Computed values

Ba2CoWO6 [Fm-3m], gap: own, wavelength: 193, period: 100, width: 30, height: 150 / Meep, on r2SCAN with the gap of VASP's r2SCAN / extinction ratio of the wire grid at 193 nm 8.0 dB / TM transmittance of the wire-grid polarizer at 193 nm 52 %
O4SbSc [Cmmm, no. 65], gap: G0W0, wavelength: 193, period: 100, width: 30, height: 150 / Meep, on r2SCAN+rVV10 with the gap of G0W0 from r2SCAN / extinction ratio of the wire grid at 193 nm 4.9 dB / TM transmittance of the wire-grid polarizer at 193 nm 72 %
MnPt7 [Fm-3m, no. 225] / Meep, on r2SCAN / extinction ratio of the wire grid at 193 nm 14.9 dB / TM transmittance of the wire-grid polarizer at 193 nm 25 %
FeLiO6Si2 pyroxene [C2/c, no. 15] / Meep, on r2SCAN+U with the gap of HSE06 / extinction ratio of the wire grid at 193 nm 7.0 dB / TM transmittance of the wire-grid polarizer at 193 nm 54 %
Ba8GaIn2 [C2/m, no. 12] / Meep, on r2SCAN / extinction ratio of the wire grid at 193 nm -2.2 dB / TM transmittance of the wire-grid polarizer at 193 nm 10 %
B2 TiZn [Pm-3m, no. 221] / Meep, on r2SCAN / extinction ratio of the wire grid at 193 nm 33.9 dB / TM transmittance of the wire-grid polarizer at 193 nm 23 %
AsTeS3 [P21/m] / Meep, on r2SCAN+rVV10 / extinction ratio of the wire grid at 193 nm 20.1 dB / TM transmittance of the wire-grid polarizer at 193 nm 27 %
bcc arsenic / Meep, on r2SCAN / extinction ratio of the wire grid at 193 nm 9.9 dB / TM transmittance of the wire-grid polarizer at 193 nm 29 %
platinum ditelluride (PtTe2) [P-3m1, no. 164] / Meep, on r2SCAN+D4 / extinction ratio of the wire grid at 193 nm 19.1 dB / TM transmittance of the wire-grid polarizer at 193 nm 28 %
CoNi7 [Fm-3m, no. 225] / Meep, on r2SCAN / extinction ratio of the wire grid at 193 nm 18.3 dB / TM transmittance of the wire-grid polarizer at 193 nm 29 %
aragonite-type lanthanum borate / Meep, on r2SCAN with the gap of HSE06 / extinction ratio of the wire grid at 193 nm 0.2 dB / TM transmittance of the wire-grid polarizer at 193 nm 96 %
Sb16Te3 [R-3m] / Meep, on r2SCAN+rVV10 / extinction ratio of the wire grid at 193 nm 8.6 dB / TM transmittance of the wire-grid polarizer at 193 nm 24 %
CaSc2O4 [Pnma] / Meep, on r2SCAN with the gap of HSE06 / extinction ratio of the wire grid at 193 nm 6.6 dB / TM transmittance of the wire-grid polarizer at 193 nm 48 %
Cd12Nd [I4/mmm, no. 139] / Meep, on r2SCAN / extinction ratio of the wire grid at 193 nm -1.1 dB / TM transmittance of the wire-grid polarizer at 193 nm 26 %
NiAs-type titanium monoantimonide [P63/mmc, no. 194] / Meep, on r2SCAN+rVV10 / extinction ratio of the wire grid at 193 nm 16.2 dB / TM transmittance of the wire-grid polarizer at 193 nm 30 %
perovskite NdO3Rh / Meep, on r2SCAN with the gap of HSE06 / extinction ratio of the wire grid at 193 nm 31.9 dB / TM transmittance of the wire-grid polarizer at 193 nm 27 %